NbW2SnSi5 (space group Cm) was studied in rev-vdW-DF2, where its volume equals 15.2 Å³ per atom.